Nb2MoAl9 in C2/m, neutral Mo-on-Al antisite (site 3 of 5), 36-atom cell, from the pure elements | GGA-PBEsol | defect formation enthalpy ΔH_f: 1.83 eV
LaIrPdGa2 in P4/nmm, tetragonal, neutral vacant Pd site (VPd), pure-element reservoirs, 30-atom supercell | mBEEF (remark: doubtful: it includes the strain energy of another functional's geometry) | defect formation enthalpy ΔH_f: 1.83 eV
TaIrAl in P-62m, hexagonal, neutral Al-on-Ta antisite (AlTa), pure-element reservoirs, 27-atom supercell | rev-vdW-DF2 (remark: doubtful: it includes the strain energy of another functional's geometry) | defect formation enthalpy ΔH_f: -0.14 eV
ordered Mg3In0.75Ga0.25 in P4/mmm, tetragonal, neutral In-on-Mg antisite (InMg) (site 5 of 5), pure-element reservoirs, 32-atom supercell | HSE06 (remark: doubtful: it includes the strain energy of another functional's geometry) | defect formation enthalpy ΔH_f: -0.07 eV